crystal	symmetry	functional	net spin moment [μB per atom]
Cd2O4Sn	Pbam, no. 55	r2SCAN+rVV10	0.00